First-principles data

[HSE] zinc-blende GaP in F-43m, Cd on Ga's site next to a vacancy of P, in its lowest form at each charge (remark: it may have changed its form; not checked against measurements): Ev-referenced 0/-1 charge-state transition energy at +2% biaxial strain in the (001) plane, most favourable orientation = 1.412 eV
[HSE] diamond cubic Si in Fd-3m, Te on Si's site next to Te on Si's site, in its lowest form at each charge (remark: a charge isn't stable at this strain): Ev-referenced +1/0 charge-state transition energy at +2% biaxial strain in the (001) plane, most favourable orientation = 0.849 eV